DFT results

compound & system & functional & remark & result \\
\hline
InGaZnO$_4$ (amorphous, low density, 4.75 g/cm³) & metal with a share of the trapped electrons at an O vacancy holding one H (charge -1; with two electrons trapped on metals) & LAK on r²SCAN geometries & such values missed their lab check, which had only other elements; a learned potential made the glass; most sites may ionize in a larger cell; some sites aren't minima in HSE06; some sites include a lasting rearrangement of the glass; most sites are probably less stable than at charge +1 & mean magnitude of the ¹¹⁵In quadrupolar coupling constant C_Q over the 3 sites coordinated by 5 O 189 MHz \\
amorphous In-Ga oxide (In:Ga = 1:1) & nearest metal to an H on metal at interstitial H (charge -1) & DFT-r2SCAN & such values missed their lab check, which had only other elements; a learned potential made the glass; some sites include a lasting rearrangement of the glass; most sites probably have a lower form & absolute value of C_Q(¹¹⁵In), averaged over 12 In-occupied sites 277 MHz; minimum magnitude of the ¹¹⁵In quadrupolar coupling constant C_Q over 12 In sites 174 MHz; unsigned quadrupolar coupling C_Q of the ¹¹⁵In nucleus, greatest value among 12 sites where the species is In 448 MHz; 1σ variation over 12 In sites in the unsigned ¹¹⁵In NMR quadrupolar coupling C_Q 89 MHz; site-averaged ¹¹⁵In quadrupolar coupling magnitude abs(C_Q) over 4 sites bonded to 4 O and 1 H 230 MHz; site-averaged ¹¹⁵In quadrupolar coupling magnitude abs(C_Q) over 6 sites bonded to 5 O and 1 H 258 MHz \\